First-principles data

crystal & symmetry & theory & remark & result \\
\hline
intermetallic Hf4MoWPb2 & P4/mmm, No. 123 & MACE-MPA-0 (machine-learned potential) & doubtful: it relaxed to a cell whose proportions differ from the given one's by over 8% & incompressibility 109 GPa \\
intermetallic TaTcIrAl & P4/nmm, No. 129 & DFT-HSE06 & - & calculated bandgap energy 0.0 eV \\